{"formula": "Cu2Ag", "sg": "C2/m", "case": "Au dopant on an Ag site (13-fold site), 1 in 12", "xc": "HSE06 hybrid DFT", "substitution energy [eV]": -0.28}